formula, space group, method, result
Sc₆BiAs₂P₃, #12, r2SCAN meta-GGA, reflectance at a wavelength of 450 nm 41 %; reflectance at a wavelength of 550 nm 40 %; reflectance at a wavelength of 633 nm 41 %; reflectance at a wavelength of 650 nm 41 %
Fe4Rh, C2/m, r2SCAN meta-GGA, Fe 3d orbital occupancy per atom 6.7; occupied Fe 3d band centre relative to E_F -2.63 eV; Rh 4d orbital occupancy per atom 8.3; occupied Rh 4d band centre relative to E_F -3.17 eV
MgAl₂, #194, r2SCAN meta-GGA, shortest Al–Al distance 2.64 Å; minimum magnesium–aluminum bond distance d_min 3.14 Å
RbCmS₂, #194, r2SCAN+rVV10, ΔE_hull 0.0 meV per atom; E_coh 4.84 eV atom⁻¹; mass density 5.85 g cm⁻³; net magnetic moment 0.00 μB per formula unit; formation energy with SOC -2.043 eV atom⁻¹
Y2VIr4Si3, P-4m2, r2SCAN meta-GGA, calculated energy band gap 0.00 eV
KEuVO₄, #63, r2SCAN meta-GGA, V 3d orbital occupancy per atom 3.0; occupied V 3d band center relative to the valence band maximum -6.29 eV; O 2p orbital occupancy per atom 4.8; occupied O 2p band center relative to the valence band maximum -5.33 eV
Rh₄Cu₃Ge, #139, r2SCAN meta-GGA, bulk modulus K 214 GPa
La₅IrGe₂N, #36, r2SCAN meta-GGA, electric field gradient (EFG) V_zz at nitrogen nuclei -2.05 ×10²¹ V/m²; η of the EFG at N 0.72; magnitude of the N quadrupole coupling constant 1.01 MHz; highest-frequency N NQR line 0.942 MHz